Computed values

compound; symmetry; case; functional; remark; result
In₂Te₅; C2/m; 2D form, 3 monolayers; r2SCAN+D3(BJ)-ATM; -; computed band gap 1.06 eV
ordered Ge₀.₅Si₄.₅C; Pmm2; -; HSE06; -; density of states within about 0.4 eV of the Fermi level 0.023 states/eV per atom
KAuSe; Cmcm; (010) surface, thickness t = 4.1 Å; r²SCAN; -; electron affinity 1.80 eV
InSnSb; P3m1; -; LDA; -; density of states within about 0.4 eV of the Fermi level 0.420 states/eV per atom
Cs2RhF4Cl2; I4/mmm; -; WC; doubtful: it includes the strain energy of another functional's geometry; formation energy -2.07 eV/atom
BaAuO₂; R3̄m; (112̄0) surface, thickness t = 6.3 Å; r²SCAN; -; surface energy 0.43 J/m2
NbW₃Se₅Te₃; Cm; V_Te (q = 0) (site 3 of 3), 24 atoms per supercell, pure elements as reference; PET-MAD-S 1.6 (machine-learned potential); doubtful: it includes the strain energy of another functional's geometry; formation energy 2.40 eV
NiAl₂; I4/mmm; (100) surface, thickness t = 6.0 Å; PBEsol; -; surface energy 1.66 J/m2
Zr8C2SO; C2/m; -; LDA; doubtful: it includes the strain energy of another functional's geometry; energy of mixing from Zr4CO and Zr4CS in the P2/m structure 31.84 meV/atom
RuAgF₆; P3̄1c; Co_Ru, 1 out of 6; HSE06; doubtful: it includes the strain energy of another functional's geometry; substitution energy 2.73 eV
Mn₂Co₈Al₃In₃; Pm; -; r²SCAN; -; "density 8.101 g/cm³; mean distance to the nearest neighbour 2.468 Å; lattice constant a 7.218 Å; lattice constant b 4.149 Å; lattice constant c 7.308 Å; β of the conventional cell 109.5 °"
PdFeOTe; P4/nmm; (100) surface, thickness t = 5.8 Å; PBEsol; -; work function 4.53 eV